Simulation summary

1. TiMo (Cmmm), Ti_Mo⁰, 32-atom cell, Ti-rich growth conditions: r²SCAN+D3(BJ)-ATM (remark: doubtful: it includes the strain energy of another functional's geometry) E_f 0.0 eV
2. NbP (I4_1md), v_P⁰, 36-atom cell, P-rich growth conditions: DFT-PBEsol E_f 4.3 eV
3. GaAs, As_Ga⁰, 32-atom cell, Ga-rich growth conditions: DFT-PBEsol E_f 2.7 eV
4. Pt2Al3 (P-3m1), neutral Pt-on-Al antisite (6-fold site), under -0.8% of biaxial strain in the (0001) plane, 45-atom cell, Al-rich: DFT-r2SCAN (remark: doubtful: it includes the strain energy of another functional's geometry) E_f 4.9 eV
5. In2AlPAs2 (Cm), v_As⁰ (next to 1 Al and 3 In), 36-atom cell, μ_i = μ_i(pure element): DFT-r2SCAN (remark: doubtful: it includes the strain energy of another functional's geometry) E_f 3.3 eV
6. Ba2ZrTiO6 (Pmm2), Zr_Ti⁰, 40-atom cell, μ_i = μ_i(pure element): DFT-PBEsol E_f -0.8 eV
7. orthorhombic PdSe2, v_Se⁰, 24-atom cell, Pd-rich growth conditions: rVV10 E_f 0.8 eV
8. Ge5Si7 (P3m1), Ge_Si⁰ (site 4 of 7), 48-atom cell, Si-rich growth conditions: PW91 (remark: doubtful: it includes the strain energy of another functional's geometry) E_f -0.1 eV